Simulation summary

compound & space group & case & functional & result \\
\hline
Pt3In & C2/m & Sn substituting for In, 1 in 8 & HSE06 & density of states within about 0.4 eV of the Fermi level 0.393 states/eV per atom \\
Ga3P2As & P63mc & - & r2SCAN & lattice constant a 3.892 Å; lattice constant c 19.27 Å \\